Computed values

BiAsO4 (space group I41/a), (001) surface, 11.9 Å film by PBE → ionization energy 7.29 eV
SnSi2O6 (space group C2) by PBE → lattice constant a 9.355 Å, lattice constant b 4.958 Å, lattice constant c 5.759 Å, density 3.368 g/cm³, mean distance to the nearest neighbour 1.668 Å, mean distance from Sn to its 4 nearest neighbours 1.952 Å
monoclinic ordered SiSe0.5S1.5 (space group C2, #5) by r2SCAN (remark: doubtful: it includes the strain energy of another functional's geometry) → energy of mixing from SiS2 and SiSe2 in the I-42d structure 5.694 meV/atom
low quartz (SiO2), (0001) facet, film thickness 5.5 Å by HSE06@PBE → electron affinity 4.21 eV; vs measured: SiO2 (phase not stated): electron affinity 0.9 eV
tetragonal TiTaAl6 (space group P4/mmm, #123), Al_{Ta}^{0}, 32-site supercell by SCAN → density of states within about 0.4 eV of the Fermi level 0.308 states/eV per atom
orthorhombic ordered Ta0.25Nb0.75N (space group Imm2, #44) by PBE → density of states within about 0.2 eV of the Fermi level 0.197 states/eV per atom
tetragonal IrCuAl2 (space group P4/mmm, #123) by PET-OMAD-S (machine-learned potential) → volume 13.1 Å³ per atom
tetragonal LaNbO4 (space group I4_1/a, #88), (001) facet, film thickness 5.9 Å by PBE → electron affinity 2.62 eV
B2 CoAl by PBE → density of states within about 0.2 eV of the Fermi level 0.440 states/eV per atom, mean Fermi velocity 3.130 10⁵ m/s
Ni4GeSi3 (space group Pm), As substituting for Si (site 1 of 3), 1 in 12 by LDA → density of states within about 0.4 eV of the Fermi level 0.327 states/eV per atom
rhombohedral Y2TeO6 (space group R-3, #148), V_{Y}^{0}, 36-site supercell by r2SCANh → theoretical widest gap near the Fermi level 2.321 eV, theoretical gap between filled and empty levels 1.633 eV, net spin moment of the cell 3 μB, largest spin moment on one atom 0.593 μB
tetragonal ordered RbCl0.5I0.5 (space group P4/mmm, #123), (110) facet, film thickness 8.8 Å by revPBE+D3(BJ) → electron affinity 0.79 eV
monoclinic SiGe2N4 (space group P2_1/m, #11), (010) facet, film thickness 4.5 Å by PBEsol → theoretical band gap 0.53 eV
defect chalcopyrite CdIn2Se4 (space group I-4) by PBE → density 5.134 g/cm³, mean distance to the nearest neighbour 2.647 Å, lattice constant a 6.007 Å, lattice constant c 11.80 Å, mean distance from In to its 4 nearest neighbours 2.640 Å; vs measured: density 5.54 g/cm³ (β), a = 5.81, c = 11.62 Å (β)
tetragonal Al3PAs2 (space group I-4m2, #119), (100) facet, film thickness 9.9 Å by r2SCAN → ionization energy 5.70 eV
rhombohedral CoNiSi4 (space group R-3m, #166), V_{Ni}^{0}, 24-site supercell by LAK → density of states within about 0.4 eV of the Fermi level 0.212 states/eV per atom
MnFe2Pt4Ni5 (space group P4mm) by WC (remark: doubtful: it includes the strain energy of another functional's geometry) → formation energy -0.17 eV per atom
B2 FeCo, Al_{Fe}, 1/16 substitution by PBEsol → lattice constant a 2.801 Å, mean distance from the doped site to its 8 nearest neighbours 2.452 Å, change in volume per atom 0.260 %
hexagonal ordered Ta0.5Nb0.5STe (space group P-6m2, #187), V_{Te}^{0}, 24-site supercell by PBE+D3(BJ) (remark: doubtful) → density of states within about 0.4 eV of the Fermi level 0.651 states/eV per atom
beta-Si3N4 (space group P6_3/m, #176), In_{Si}, 1/12 substitution by r2SCAN (remark: doubtful) → substitution energy 6.16 eV
monoclinic HfSnS2Se2 (space group P2/m, #10) by HSEsol (remark: doubtful: the gap is so narrow that the bands may be crossed or inverted) → theoretical smallest direct gap 0.737 eV
orthorhombic HfZrNbN3 (space group Imm2, #44) by PET-OMAD-S (machine-learned potential) → lowest optical phonon at the zone centre (negative if imaginary) 119.0 cm⁻¹
rhombohedral Ag2In (space group R3m, #160), (11-20) facet, film thickness 6.1 Å by MACE-MPA-0 (machine-learned potential) → surface energy 0.53 J/m²
rhombohedral GeSb2Te4 (space group R3m, #160), atomically thin sheet, 1L nanosheet by r2SCAN+rVV10 (remark: doubtful: it includes the strain energy of another functional's geometry) → formation energy -0.05 eV per atom